Computed values

DFT (PBEsol) predicts that the band of the scissor of SiH2 bonded to Si (mixed with the scissor of SiH2 bonded to Ge and Si; one mode per cell) at the reacting site after the step Si2H6(g) → Si2H5* + H* (at the two atoms of one dimer (bare Si and bare Ge)) on clean Si(001)-2×1 (2.4 nm² cell) (remark: not checked against measurements; the product may have lower forms) has an infrared band strength per cell for out-of-plane polarisation of 1.0 km/mol.
rev-vdW-DF2 predicts that the band of the antisymmetric Si-O stretch of O bonded to two Si (mixed with the bend of OH bonded to Si; one mode per cell) at the reacting site before the step O-H* + O-SiMe2(NMe2)* → (O)2SiMe2* + HNMe2 (earlier: SiMe2(NMe2)2 binds at O-H and loses NMe2 as HNMe2) on OH-terminated amorphous SiO$_{2}$ (4.1 OH nm⁻²) (cell covering 1.5 square nanometres) (remark: not checked against measurements; one small patch, and a learned potential made the glass) has an infrared band strength per cell for out-of-plane polarisation of 240 km/mol.